Computed values

## an α-In2Se3-type monolayer of AlInSe2Te (Se-Al-Te-In-Se from the bottom), relaxed from a polar start, fourfold metal below and sixfold above
HSE06 on r2SCAN+rVV10 geometries results
remark: not checked against measurements; another form is lower than the polar one
out-of-plane 2D polarization (positive upward): -12.53 pC/m
electrostatic potential step (vacuum above minus below): -1.416 V